Calculated properties

InGaZnO4 quenched into the amorphous state at 3 K ps⁻¹, O atom (neighbours Zn at 1.94 Å (which has 4 O), Zn at 1.96 Å (5 O), In at 2.30 Å (5 O); 2.32 Å from the defect) at interstitial H (charge 0; as H on metal; nearest metals Zn at 1.8 Å, Zn at 1.9 Å, Ga at 2.5 Å, Zn at 2.8 Å and Ga at 3.2 Å) | LAK on r2SCAN geometries (remark: a learned potential made the glass; the structure isn't a minimum in HSE06; this form is never the stable one in HSE06) | local s spin magnetization inside the PAW sphere 0.006 electrons | l = 1 projected spin population in the atom's PAW augmentation sphere 0.178 electrons